Calculated properties

| Formula | Symmetry | System | Functional | Remark | Result |
|---|---|---|---|---|---|
| tetragonal GaYN2 | P-4m2, #115 | - | PBE | - | hole effective mass (harmonic mean over directions) 1.463 m0; VRH shear modulus G 35.26 GPa; E_Hill 96.70 GPa; elastic constant C11 208.8 GPa; elastic constant C12 59.94 GPa |
| tetragonal BaPbTiSnO6 | P42/mmc, #131 | uniaxially strained by -2.4% along [001] | PBE | doubtful | hole effective mass (harmonic mean over directions) 1.780 m0 |
| orthorhombic TiSi2O6 | C222, #21 | (001) plane strained biaxially by -1.5% | r²SCAN | - | hole effective mass (harmonic mean over directions) 1.991 m0; ΔE vs. the undeformed cell 2.683 meV per atom; avg. in-plane stress (+ = tension) -1.724 GPa |
| CsInSeTe | Fmmm | - | mBJ | - | hole effective mass (harmonic mean over directions) 0.794 m0 |
| trigonal SrSnMoO6 | P312, #149 | - | PBE | doubtful | hole effective mass (harmonic mean over directions) 7.745 m0 |
| monoclinic NaLiTaNbO6 | C2, #5 | - | optB88-vdW | doubtful | hole effective mass (harmonic mean over directions) 1.892 m0 |
| Ta2O5 | Pmm2 | +1% biaxial strain in the (100) plane | PBE | - | hole effective mass (harmonic mean over directions) 1.940 m0; ΔE vs. the undeformed cell 3.431 meV per atom; avg. in-plane stress (+ = tension) 4.526 GPa |
| rhombohedral AlInN2 | R-3m, #166 | - | TPSS | doubtful | hole effective mass (harmonic mean over directions) 0.698 m0 |